Simulation summary

r2SCAN+rVV10 run on Co₂MnSi (111) grown on RhSi (100), lattice match 3 finished: work of separation = 4.23 J m-2, shortest distance across the interface = 2.16 angstrom, Φ(film) − Φ(substrate) = -0.755 eV
r2SCAN+rVV10 run on Pm-3m TmTl(110) on Pm-3m HoMg(110) finished: work of separation = 2.32 J m-2, shortest distance across the interface = 3.16 angstrom, Φ(film) − Φ(substrate) = 0.0643 eV
r2SCAN+rVV10 with HSE06 band edges run on CoAsS (010)/SrBi₂Ta₂O₉ (100) interface finished: VBO (film relative to the substrate) = 2.01 eV, CBO (film relative to the substrate) = 0.0583 eV
r2SCAN+rVV10 run on SnSe (010) [Cmcm] grown on SnO₂ (110), lattice match 3 finished: work of separation = 0.832 J m-2, shortest distance across the interface = 2.23 angstrom, dipole potential step across the interface = -1.46 eV
r2SCAN+rVV10 run on CuPd (110) on a CaCO₃ (101̄4) substrate finished: film–substrate separation = 2.32 angstrom
r2SCAN with HSE06 band edges run on Re₃Hf/a-Al₂O₃ (remark: a learned potential made the glass; doubtful) finished: Schottky barrier Φp = 4.42 eV
r2SCAN+rVV10 run on BaMg₂P₂ (0001) grown on GaSe (0001) [P6₃/mmc] finished: work of separation = 0.299 J m-2, shortest distance across the interface = 3.18 angstrom, dipole potential step across the interface = 0.0642 eV
r2SCAN+rVV10 run on hexagonal MoS₂ (0001) grown on InGaP₂ (112) [zincblende (110)] finished: work of separation = 0.270 J m-2, shortest distance across the interface = 3.25 angstrom, dipole potential step across the interface = 0.0613 eV